RPBE//rev-vdW-DF2 gives NO on PF3-precovered Ru(0001) (2.9 PF3/nm²) (supercell area of 1.02 nm²) (remark: the same calculation in rev-vdW-DF2 missed its lab check on clean surfaces) an adsorption energy (negative if bound) of -2.06 eV and a change in adsorption energy from the clean surface (positive if weaker) of 0.12 eV.

r2SCAN+rVV10 predicts that the Pt(111)/wz-Al0.67Sc0.33N(0001)/Pt(111) heterostructure under short-circuit conditions (8 cation planes thick, ordered alloy with zigzag chains of the rarer cation, fcc Pt strained to fit the film, abrupt single-domain model, polarized from bottom to top, with one added N atom in the layer of cation plane 7 from the bottom, one per 55 Å², neutral cell) (remark: not checked against measurements) has a formation energy of the added N (relative to N2 at 0 K, uncorrected) of 2.86 eV, a number of electrons that the defect gives the bottom electrode's own atoms (Bader) of 0.00, a number of electrons that the defect gives the top electrode's own atoms (Bader) of -0.09 and a Bader charge of the added N of -1.21 e.

r2SCAN+rVV10 gives a C atom (bonded to 2 H, C and P) of intact adsorbed BuPO3H2 on TiO2(001) (anatase, hydroxylated, terminal OH at 4.7 nm⁻²) (θ = 0.78 nm⁻²) (remark: the real surface's full reconstruction is left out) a bond length C-H of 1.09 Å, a bond length C-C of 1.54 Å, a bond length C-P of 1.78 Å and a height above the adsorbate-free surface's top heavy atom of 2.8 Å.

hybrid DFT (HSE06) predicts that O-site F in hexagonal germanium oxide (total magnetic moment 1 μB for q = 0 and 0 μB for q = -1, metastable configuration at q = 0) (remark: one charge is never the lowest (negative U); it has rearranged away from the named sites; one vibration describes it poorly; such barriers missed their lab check, and real ones can be far lower) has a classical capture barrier from the configuration-coordinate curves (electron capture at charge 0) of 0.11 eV and a Marcus capture barrier (electron capture at charge 0) of 0.03 eV.

a mean-field microkinetic model on optB88-vdW//rev-vdW-DF2 (worse than guessing on published processes) gives thermally activated ALD of MoSi2 on the silicon-terminated (10-11) plane of its hexagonal form, dosing MoI4 and then SiH4 (doses: 10 Pa for 2 s then 100 Pa for 10 s, with 5 s purges) (remark: this model missed its lab check; growth from the precursor alone may be false; saturation is unsure, as dense layers rebuild the surface; unlimited, CVD-like growth from an endless supply of gas, off the film's composition, with solid MoI2 favoured) a net Mo growth per cycle (400 °C) of 13000 atoms/nm² and a net Si growth per cycle (400 °C) of 14000 atoms/nm².

RPBE on r2SCAN+rVV10 geometries gives the short-circuited Mo(110)/Pca2_1-HfO2(001)/Mo(110) heterostructure (8 cation planes thick, bcc Mo strained to fit the film, abrupt single-domain model, polarization counted from cubic fluorite, with 1/2 O removed and 1/2 N added for each outermost cation at its top interface, at the bottom electrode) (remark: the same calculation in r2SCAN+rVV10 missed its lab check; includes any change in the interface's bonding) a change in the electron barrier on polarization switching (pointing away from the electrode minus toward it) of -0.53 eV.

r2SCAN+rVV10//rev-vdW-DF2 gives conversion of one WF6(g) with 3 CH3CH(CH3)OH(g) to W(s), releasing 3 CH3C(CH3)O(g) and 6 HF(g) (remark: this method missed its lab check, putting depositions too far uphill) an electronic reaction energy of 5.50 eV, a reaction free energy with each gas at 1 bar (200 °C) of 1.46 eV, a reaction free energy with each gas at 1 bar (300 °C) of 0.70 eV and a reaction free energy with each gas at 1 bar (400 °C) of -0.06 eV.

HISS + one-dimensional multiphonon theory with HSE06 coupling gives a vacancy on the O sublattice in zirconium orthosilicate (I4_1/amd) (μ_tot(q = +1) = 1 μB, μ_tot(q = 0) = 0 μB) (remark: one charge is never the lowest (negative U); other routes probably dominate; such values missed their lab check badly, and real capture can be far faster) a direct multiphonon capture cross-section at 300 K (electron capture at charge +1) of 8.7e-22 cm².

DFT (r2SCAN) gives a Ga atom (bonded to 4 O; 3.16 Å from the defect) at an O vacancy (charge 0; the missing O was bonded to 2 Ga; nearest metals Ga at 1.7 Å, Ga at 1.7 Å, Zn at 2.7 Å, Ga at 2.9 Å and Zn at 3.1 Å) in a-In–Ga–Zn–O with cation ratio In:Ga:Zn = 1:4:1 (remark: not checked against measurements; a learned potential made the glass; with the core hole its sign may differ) an initial-state Ga 1s binding-energy shift (relative to its element's mean in the defect-free film) of 0.59 eV and an initial-state Ga 1s binding-energy shift (relative to the same atom without the defect) of -0.10 eV.

DFT (r2SCAN) gives a Zn atom (bonded to 4 O; 3.25 Å from the defect) at an O vacancy with one H 2.1 Å away (charge +1; as H on metal; the missing O was bonded to 3 Ga; the metals nearest to the vacant site are Ga at 1.9 Å, Ga at 2.2 Å, Ga at 2.4 Å, Zn at 2.6 Å and Zn at 2.7 Å) in Ga-Zn-O in the amorphous phase (Ga:Zn at. ratio 1:2) (remark: not checked against measurements; a learned potential made the glass; without the cell's charged background, about 0.2 eV higher per unit of positive charge; with the core hole its sign may differ) an initial-state Zn 1s binding-energy shift (relative to its element's mean in the defect-free film) of -0.11 eV and an initial-state Zn 1s binding-energy shift (relative to the same atom without the defect) of 0.01 eV.

r2SCAN+rVV10//rev-vdW-DF2 predicts that adsorbed Rh(acac)(CO)2 → adsorbed Rh(acac)(CO) + adsorbed CO on Rh(111) pre-covered by C2H5 at 5.1 nm⁻² (1.57 nm² cell, acac: acetylacetonate) (remark: the same calculation in rev-vdW-DF2 missed its lab check on clean surfaces' barriers; the slab's lower magnetic state isn't used) has an activation barrier from the adsorbed reactant of 0.28 eV, an energy of the transition state relative to the gas-phase reactant of -1.95 eV and an energy of the transition state less that on the clean surface, both relative to the gas of 1.76 eV.

PBE0-D3(BJ)/SMD//B3LYP-D4 predicts that the aqueous cleavage of the Al-N bond of Al(OH)F(H2O)-NHAl(OH)2(H2O) (a cluster model of AlN) by HCl (3 further explicit waters, etchant at 1 mol/L, its parts already together, a path on which the metal first binds the new group) (remark: this method missed its lab check; includes the metal's uptake of water; the metal may hold too few waters; forms with a further bridge, which can be much lower, were left out) has a Gibbs energy of the reactant complex relative to the separated reactants (25 °C) of -53.4 kJ/mol, a Gibbs energy of the first transition state relative to the separated reactants (Al-Cl forms, 25 °C) of -6.4 kJ/mol, a Gibbs energy of the intermediate relative to the separated reactants (with the bond whole and a new group other than water on the metal, 25 °C) of -31.7 kJ/mol, a Gibbs energy of the second transition state relative to the separated reactants (Al-N breaks and H transfer, 25 °C) of 31.0 kJ/mol and a Gibbs energy of the product complex relative to the separated reactants (25 °C) of -75.4 kJ/mol.